DFT results

At the DFT-HSE06 level, Ba₅SSe₄ in Immm, No. 71 shows a calculated bandgap of 2.86 eV.